First-principles data

compound & space group & theory & remark & ΔE$_{mix}$ vs. R3m Co$_{2}$In$_{2}$SnSb and R3m Co$_{2}$In$_{2}$SnBi [meV/atom] \\
\hline
Co4In4Sn2BiSb & Pm & DFT-LDA & doubtful: it includes the strain energy of another functional's geometry & 0.579 \\